Computed values

With r2SCAN meta-GGA, we obtain for BaAgAlSn2 [I-4m2] a R(450 nm) of 56 %, a R(550 nm) of 56 %, a R(633 nm) of 55 % and a R(650 nm) of 54 %.

With r2SCAN meta-GGA, we obtain for Mg3Ni7B2 [R-3m] an average QTAIM charge of Mg of 1.60 e, an average QTAIM charge of Ni of -0.61 e and an average QTAIM charge of B of -0.26 e.

Calculations on Ca3Zn2Bi4 [C2/m] with r²SCAN+rVV10 (remark: metallic, and in good metals electrons carry most of the heat) yield a K/μ of 1.88, a longitudinal speed of sound of 3.08 km s⁻¹, a transverse sound velocity of 1.72 km s⁻¹, a v_m of 1.91 km s⁻¹, a Debye temperature (Θ_D) of 188 K and a κ_min of 0.39 W/mK.

Calculations on Ba2InAl7 [P-4m2] with r2SCAN meta-GGA yield an occupation n_5p per Ba atom of 5.9, an E_F-referenced center of mass of the occupied Ba 5p partial DOS of -13.75 eV, an occupation n_5s per In atom of 1.1, an E_F-referenced center of mass of the occupied In 5s partial DOS of -6.05 eV, an occupation n_5p per In atom of 2.3 and an E_F-referenced center of mass of the occupied In 5p partial DOS of -3.26 eV.

With r²SCAN+rVV10, we obtain for TlPb2YCl8 [P2/m] an average volume per atom of 31.4 Å3/atom.

With HSE06 hybrid DFT, we obtain for CsBaNiCl6 [I-4m2] a calculated band-gap energy of 0.63 eV.

Calculations on Fr2Rb3H5 [C2/m] with r²SCAN+rVV10 shifted to the HSE06 gap yield a refractive index n for 589 nm light polarised almost normal to the a–b plane of 1.75, a RI at 589 nm (vibration direction 4° from a) of 1.76 and a refractive index n_b at 589 nm of 1.77.

Calculations on WCo3 [Pm-3m] with r2SCAN meta-GGA yield an occupation n_5d per W atom of 5.0, an E_F-referenced center of mass of the occupied W 5d partial DOS of -4.09 eV, an occupation n_3d per Co atom of 7.9 and an E_F-referenced center of mass of the occupied Co 3d partial DOS of -2.40 eV.